DFT results

PrAuSbAs (P4/nmm) was studied in r2SCAN, where its bulk modulus equals 82 GPa.
miguelromeroite (Mn5(HAsO4)2(AsO4)2·4H2O) was studied in r2SCAN+U, where its shear modulus equals 33 GPa and its Young's modulus equals 86 GPa.